Compound, Case, Method, Remark, Transition-state energy (relative to the separated reactants) [eV], Activation barrier (from the adsorbed state) [eV]
"model native oxide of Mo: a-MoO3, 4.1 OH nm⁻²", "reaction [C2H5O]* + Hf(NMe2)4 → NMe2* + [C2H5O]Hf(NMe2)3 (Hf(NMe2)4 = tetrakis(dimethylamido)hafnium) at a full inhibitor layer of ethanol (bound by EtOH + OH* → C2H5O* + H2O; 3.4 per nm²), 1.46 nm² cell", r2SCAN+rVV10, "not checked against measurements; from a constrained structure, not a true saddle; one patch of a glass that a learned potential made", -1.53, 0.35